First-principles data

Task: estimate the rev-vdW-DF2 result for CdCo3O4 (P-4m2) (remark: not the ground state).
Answer: E_form -0.8 eV per atom

Task: estimate the B3PW91 result for AlGa₂In₃N₆ (Pmm2, #25).
Answer: calculated lowest direct bandgap 1.976 eV